Computed values

Q: What does transition-state theory on r²SCAN+rVV10 give for the reaction Si-N + H2O → Si-OH + H-N of one molecule with one Si-N bond in amorphous Hf2Si2O5N2 (at one 1.69 Å bond picked for a low transition state, with the attacked Si bonded to 3 O and 1 N, and the leaving N to 1 Si and 3 Hf at angles of 95°, 97° and 138° to the bond) (remark: not checked against measurements; a learned potential made the glass; other bonds change too; may be several orders of magnitude too high; the search is unsure in glasses with a metal; the attacked bond doesn't fully break; no tunnelling or back reaction)?
A: The log10 of the rate per bond in s⁻¹ (in equilibrium with the gas at 1 bar, 25 °C) is 1.0.

Q: What does transition-state theory on r²SCAN+rVV10 give for the reaction Zr-O + H2O → Zr-OH + H-O of one molecule with one Zr-O bond in amorphous phase of ZrSiO4 (one typical site with d(Zr–O) = 2.23 Å, CN(attacked Zr) = 7 O, CN(leaving O) = 4 Zr, ∠Zr–O–Zr = 97°, 109° and 140° to this bond) (remark: not checked against measurements; a learned potential made the glass; other bonds change too; may be several orders of magnitude too high; the search is unsure in glasses with a metal; rough, as the saddle's unstable mode wasn't resolved; the attacked bond doesn't fully break; no tunnelling or back reaction)?
A: The log10 of the rate per bond in s⁻¹ (in equilibrium with the gas at 1 bar, 25 °C) is -15.9.

Q: What does transition-state theory on r²SCAN+rVV10 give for the reaction Si-Si + NH3 → Si-NH2 + H-Si of one molecule with one Si-Si bond in hydrogenated a-Si containing 10 atomic percent hydrogen (represented by H12Si108) (at one representative 2.33 Å bond, attacked Si coordinated to 4 Si, leaving Si coordinated to 4 Si at 98°, 99° and 102° to that bond) (remark: not checked against measurements; a learned potential made the glass; other bonds change too; some cells of the glass have a lower form; no tunnelling or back reaction)?
A: The log10 of the rate per bond in s⁻¹ (in equilibrium with the gas at 1 bar, 400 °C) is -30.3 and the log10 of the rate per bond in s⁻¹ (in equilibrium with the gas at 1 bar, 900 °C) is -15.1.

Q: What does transition-state theory on r²SCAN+rVV10 give for the reaction Si-N + NH3 → Si-NH2 + H-N of one molecule with one Si-N bond in amorphous SiOCN with 11% H (modelled as Si40O40N18C10H14) (at one 1.77 Å bond picked as typical, with the attacked Si bonded to 1 O, 2 N and 1 C, and the leaving N to 3 Si at angles of 107° and 122° to the bond) (remark: not checked against measurements; the glass is a bond-switching model; other bonds change too; may be several orders of magnitude too high; leaves out any barrier to the bond's final parting; no tunnelling or back reaction)?
A: The log10 of the rate per bond in s⁻¹ (in equilibrium with the gas at 1 bar, 25 °C) is -55.4.